Simulation summary

## adsorbed MoF3 on Mo(110)
detailed balance with unit sticking on RPBE//rev-vdW-DF2 results
remark: the same calculation in rev-vdW-DF2 missed its lab check on binding energies; some starts fell apart, so it may be short-lived
log10(kd/s⁻¹) for desorption at 200 °C: -13.5
log10(kd/s⁻¹) for desorption at 300 °C: -8.0
log10(kd/s⁻¹) for desorption at 400 °C: -4.2